Computed values

Q: What does r2SCAN meta-GGA give for the (311) surface of ZrGa2 (space group Cmmm)?
A: The workfunction is 4.2 eV.

Task: estimate the r2SCAN meta-GGA result for MnZr₂Ge₂(221) (space group P4/mbm, no. 127).
Answer: workfunction 4.0 eV

Task: estimate the DFT (PBEsol) result for RhAcSi₃(110) (space group I4mm, no. 107).
Answer: workfunction 3.9 eV

Task: estimate the r2SCAN+rVV10 result for PbIn₂P₂(0001) (space group P6₃/mmc, no. 194).
Answer: workfunction 3.2 eV

Q: What does r2SCAN+rVV10 give for BiCu(001) (space group Pmma, no. 51)?
A: The workfunction is 3.9 eV.

Q: What does r2SCAN meta-GGA give for ReW₃Zr₂(101̄0) (space group P6₃/mmc, no. 194)?
A: The workfunction is 3.9 eV.

Task: estimate the r2SCAN meta-GGA result for Hf₂N(100) (space group I4₁/amd, no. 141).
Answer: workfunction 3.3 eV

Q: What does r2SCAN+rVV10 give for the (10-11) surface of LiPdBi (space group P63/mmc)?
A: The workfunction is 3.9 eV.

Task: estimate the r2SCAN+rVV10 result for Bi₃Sc₅(101̄0) (space group P6₃/mcm, no. 193).
Answer: workfunction 4.0 eV

Q: What does r2SCAN meta-GGA give for MoSi2-type PdZr₂(107) (space group I4/mmm, no. 139)?
A: The workfunction is 3.7 eV.

Task: estimate the r2SCAN meta-GGA result for PdRe₂Ta₅(113) (space group P4/mmm, no. 123).
Answer: workfunction 4.4 eV

Task: estimate the r2SCAN meta-GGA result for Co₂PaSi₂(105) (space group I4/mmm, no. 139).
Answer: workfunction 3.9 eV

Task: estimate the r2SCAN meta-GGA result for Al₂CuCo(112) (space group Cmme, no. 67) (spin-unpolarized).
Answer: workfunction 4.5 eV

Task: estimate the r2SCAN meta-GGA result for the (011) surface of Ni3CoTe8 (space group Pmma) (no spin).
Answer: workfunction 4.8 eV

Task: estimate the r2SCAN meta-GGA result for NiAs-type NbS(101̄2) (space group P6₃/mmc, no. 194).
Answer: workfunction 3.6 eV

Q: What does r2SCAN meta-GGA give for Pd₃B(100) (space group P2₁/c, no. 14)?
A: The workfunction is 4.4 eV.

Q: What does r2SCAN meta-GGA give for Al₃MnHf₂(112̄0) (space group R3̄m, no. 166)?
A: The workfunction is 4.3 eV.

Q: What does r2SCAN meta-GGA give for TcTh(010) (space group Cmcm, no. 63)?
A: The workfunction is 3.1 eV.

Q: What does r2SCAN meta-GGA give for Au₂Pt₃Mg₃B(201̄) (space group C2/m, no. 12)?
A: The workfunction is 4.3 eV.

Q: What does r2SCAN meta-GGA give for Ti₂AsH(011) (space group Cmcm, no. 63)?
A: The workfunction is 3.8 eV.

Q: What does DFT (PBEsol) give for L12 Al₃Hf(111)?
A: The workfunction is 4.4 eV.

Q: What does r2SCAN meta-GGA give for the (111) surface of ScPt5Ge (space group P4/mmm)?
A: The workfunction is 4.9 eV.

Task: estimate the r2SCAN meta-GGA result for AuCoTa₂(001) (space group P4/nmm, no. 129).
Answer: workfunction 4.4 eV

Task: estimate the r2SCAN meta-GGA result for Ir₂AlO₆(010) (space group Cmmm, no. 65).
Answer: workfunction 6.6 eV